DFT results

Formula  Space group  System  Theory  Remark  Result
monoclinic In2ThBr6  C2/c, #15  -  HSE06 hybrid DFT  -  calculated electronic band gap 3.51 eV
tetragonal LaRuCuSn2  P4/nmm, #129  -  r2SCAN meta-GGA  -  mass density 8.22 g/cm³; formation energy with respect to competing phases 76 meV atom⁻¹; atomisation energy per atom 4.52 eV atom⁻¹; total density of states (TDOS) at E_F 0.71 per eV per atom
trigonal YGaHf2Se6  P-31m, #162  -  r2SCAN+rVV10  -  formation energy -1.45 eV atom⁻¹
L21 ScCu2Al  -  (1 1 0) surface plane  RPBE  -  DFT-RPBE adsorption energy E_ads of H -0.52 eV; ΔE_CH3* (RPBE) 0.52 eV; energy of adsorption of H minus that of CH3 using the Hammer–Hansen–Nørskov revised PBE (RPBE) functional -1.04 eV
hexagonal LuOs3B2  P6/mmm, #191  (10-10) surface plane  RPBE  -  DFT-RPBE adsorption energy E_ads of N -1.65 eV
trigonal YFeBr  P-3m1, #164  -  r2SCAN+rVV10  the magnetic order is undecided  max. atomic moment 1.75 Bohr magnetons; magnetisation μ_0M 0.19 T; abs(P(E_F)) 65 %; ferromagnetic stabilization energy relative to the lowest competing magnetic order 0.0 meV per magnetic atom
NpGa2Si  P4/mmm  -  r2SCAN meta-GGA  -  cell volume per atom 18.6 A^3/atom
LaYNi3  Cmc21  -  r2SCAN meta-GGA  -  cell volume per atom 18.1 A^3/atom
monoclinic Nd2MgTiO6  P2_1/m, #11  -  HSE06 hybrid DFT  4f levels left out  calculated electronic band gap 4.62 eV
H in Cu with 100 ppm Ca at 155 °C  -  -  PBE with harmonic transition-state theory and trapping  -  log10(D_app [m²/s]) -10.58
20 µm of 2H-BP, doped to 4e15 cm⁻³  -  -  Quantum ESPRESSO (PBE)  -  V_BR 512 V; peak breakdown field 0.906 MV/cm; E(α_n = 10⁴ cm⁻¹) 1.13 MV/cm
RbAu5  P6/mmm  (10-10) surface  r2SCAN meta-GGA  -  surface energy per unit area 0.69 J/m2